Calculated properties

compound	space group	system	method	remark	result
α-cristobalite SiO2(101) with 4.9 Q3 silanols (single Si-OH) per nm²	-	reaction O-WF5* + NH3 → O-WF4(NH2)* + HF (co-reactant's ligand exchange; following O-H* + WF6 → O-WF5* + HF; the grafted W is bonded to one O of the surface), lateral cell area of 1.63 nm²	transition-state theory on HSE06-D3(BJ)//r2SCAN+rVV10	r2SCAN+rVV10 missed its lab check on barriers; a higher saddle may lie on the way; a lower path may exist; the products lie above the transition state	common logarithm of the barrier-crossing frequency per free site, in s⁻¹, from the gas at 1 Torr and 100 °C -4.4; common logarithm of the barrier-crossing frequency per free site, in s⁻¹, from the gas at 1 Torr and 200 °C -3.3; common logarithm of the barrier-crossing frequency per free site, in s⁻¹, from the gas at 1 Torr and 300 °C -2.6; common logarithm of the barrier-crossing frequency per free site, in s⁻¹, from the gas at 1 Torr and 400 °C -2.0; log10 of the surface reaction rate constant in s⁻¹, starting from the adsorbed state, at 100 °C -1.0; log10 of the surface reaction rate constant in s⁻¹, starting from the adsorbed state, at 200 °C 1.9
Mo on Ni's site in amorphous Ni55W45	-	mean over sites	r²SCAN	not checked against measurements; a learned potential made the glass	formation energy of the substitutional atom, bulk Mo and Ni references 0.58 eV
clean monoclinic HfO2(-111) surface	-	C atom (in C4F5; bonded to 2 F and C, and to O of the surface) of reacted hexafluorobutadiene (split into C4F5 (on Hf and O) and F (on Hf)), adsorbed at a surface density of 0.76 × 10¹⁴ per cm²	r2SCAN on r2SCAN+rVV10 geometries	other products may be lower	Bader charge on C in the ground state 1.91 e; Bader charge on C in the core-hole state, including the charge of the hole 0.74 e; adsorbate's uptake of Bader electrons in response to core ionisation (overstates the charge transfer) 0.74
reaction Ir(MeCp)(cod)* + O* → Ir(cod)* + cyclo[C(CH3)(O)CHCHCHCH]* on Ir(211) precovered with 7.7 O per nm²	-	1.82 nm² cell, cod: 1,5-cyclooctadiene	harmonic transition-state theory on r2SCAN+rVV10//rev-vdW-DF2	the same calculation in rev-vdW-DF2 missed its lab check on clean surfaces' barriers; an adsorbed state may be short-lived; the path may rise further; the barrier may be too low, as DFT didn't follow the whole path; only an estimate, as no saddle converged; may be too fast, as any rise to the separated fragments isn't counted	log10 of the forward rate coefficient in s⁻¹ per surface site at 200 °C, for unit coverages of the reactants -9.7; log10 of the forward rate coefficient in s⁻¹ per surface site at 300 °C, for unit coverages of the reactants -6.2; log10 of the forward rate coefficient in s⁻¹ per surface site at 400 °C, for unit coverages of the reactants -3.7
oxygen vacancy near the a-SiO2/a-InGaZnO4 interface (model 2)	-	6.4 Å into the amorphous InGaZnO4 from interface 2, total charge 0, reaction: the O vacancy + H2 → 2 H on its cations	r2SCAN + transition-state theory with a kT/h prefactor	one path at one site in one model; not checked against measurements	log10 of the reverse-reaction rate per second with zero-point vibrational energy correction, 125 °C -0.9; log10 of the reverse-reaction rate per second with zero-point vibrational energy correction, 400 °C 4.9
an isolated pair of neutral Al and Nb atoms	-	lowest electronic state found, classical scattering by the repulsive part of the potential, by centre-of-mass energy	scalar-relativistic r2SCAN	not checked against measurements	momentum transfer cross-section σmt at a collision energy of 100 eV 3.78 Å²; momentum transfer cross-section σmt at a collision energy of 300 eV 2.18 Å²; momentum transfer cross-section σmt at a collision energy of 1000 eV 1.04 Å²; momentum transfer cross-section σmt at a collision energy of 3000 eV 0.494 Å²
isolated neutral H–Rb atom pair	-	lowest-energy state found, zero impact parameter, as a function of c.m. collision energy	scalar-relativistic CCSD(T)	not checked against measurements	r_min at 1 eV 1.519 Å; r_min at 3 eV 1.352 Å; r_min at 10 eV 1.052 Å; r_min at 100 eV 0.506 Å; r_min at 300 eV 0.3131 Å; r_min at 1000 eV 0.175 Å
Rh	Fm-3m	[111] compression with full transverse and shear relaxation	r²SCAN	run without spin, though a magnetic state lies lower at the highest stress; past the first instability in r2SCAN	transverse strain perpendicular to the loading direction and to [1-10] at 12% compressive strain 4.6 %; transverse strain perpendicular to the loading direction and to [1-10] at 14% compressive strain 6.1 %; transverse strain perpendicular to the loading direction and to [1-10] at 15% compressive strain 7.2 %; transverse strain perpendicular to the loading direction and to [1-10] at 15.5% compressive strain 7.7 %; transverse strain perpendicular to the loading direction and to [1-10] at 16% compressive strain 8.3 %; transverse strain perpendicular to the loading direction and to [1-10] at 16.5% compressive strain 8.9 %
bare Cu(111)	-	reaction benzaldehyde → C7H5O* + H* (by C-H scission), 0.88 nm² cell	rev-vdW-DF2//r2SCAN+rVV10	not checked against measurements	energy of the adsorbed products relative to the separated reactants -0.04 eV
HCOOH(ads) → COOH(ads) + H(ads) on Mo(110) at an O precoverage of 6.2 nm⁻²	-	lateral cell area: 1.12 nm²	r2SCAN+rVV10//rev-vdW-DF2	the same calculation in rev-vdW-DF2 missed its lab check on clean surfaces' barriers; the barrier may be too high, as the path starts above the reactants' lowest state; the layer rearranges into a higher form than its reference, and a lower one may exist	reverse activation barrier from the separately adsorbed products 0.95 eV; TS energy shift, covered minus clean surface, gas-referenced 0.48 eV
antipolar orthorhombic (Pbca) Hf0.5Zr0.5O2 with La on 12.5% of the cation sites, Ge on 6.25% of the cation sites and compensating vacancies on 3.12% of the O sites	-	stress-free, one quasi-random Hf13Zr13La4Ge2O62 cell	HSE06 on r2SCAN+rVV10 geometries	not checked against measurements	energy referenced to the polar Pca21 structure 12.3 meV per formula unit
amorphous InGaZnO4 of low density (5.53 g/cm³)	-	H atom (of a hydroxyl; nearest O at 0.981 and 1.88 Å; its O has In at 2.08 Å (which has 4 O), In at 2.15 Å (5 O)) at an O vacancy holding two H (charge +2; as one H on metal and a hydroxyl; the missing O was bonded to 4 In; nearest metals In at 2.3 Å, In at 2.3 Å, In at 2.3 Å, In at 2.6 Å and Ga at 3.6 Å)	LAK on r2SCAN geometries	such values missed their lab check, which had only other elements; a learned potential made the glass	C_Q(²H) 0.247 MHz; electric field gradient asymmetry parameter 0.06
ZnCl2(s)	Pna21	etch reaction ZnCl2(s) + THF(g) → ZnCl2(THF)(g)	RPBE//r2SCAN+rVV10	only r2SCAN+rVV10 has a lab check's verdict	total reaction energy per atom removed 0.08 eV
t-Hf0.5Zr0.5O2:Er (P42/nmc) with 6.25% Er on the cation sublattice and 1.56% charge-compensating V_O on the O sublattice	-	unstressed, disorder represented by a single Hf15Zr15Er2O63 quasirandom cell	HSE06 on r2SCAN+rVV10 geometries	the same calculation in r2SCAN+rVV10 missed its lab check	energy referenced to the polar Pca21 structure 23.2 meV per formula unit
WC	P-6m2	Ru on C's site	PBEsol on r2SCAN geometries	not checked against measurements	defect formation energy of dissolved Ru, carbon chemical potential from diamond, Ru from its bulk 7.92 eV
isolated neutral Be–Re atom pair	-	lowest-energy state found, zero impact parameter, as a function of c.m. collision energy	scalar-relativistic CCSD(T)	not checked against measurements	r_min at 300 eV 0.581 Å; r_min at 1000 eV 0.3879 Å; r_min at 3000 eV 0.2481 Å